Simulation summary

Compound	Case	Theory	Remark	BE(Zr 3d5/2) relative to E_vac of the surface prior to adsorption (single-line experimental calibration) [eV]
hydroxylated m-ZrO2(-111) slab with 4.5 bridge-bonded OH per nm² of surface	Zr atom (in Br3Zr; bonded to 3 Br, and to 3 O of the surface) of the adsorbed product of the step O-H* + ZrBr4 → O-ZrBr3* + HBr, adsorbed at an areal density of 0.75/nm²	HSE06 ΔSCF on r2SCAN+rVV10 geometries	its lab check passed, but had no case like this; its calibration, in a metal, may not carry over; the product may have lower forms; less sure for a transition metal in a compound	186.48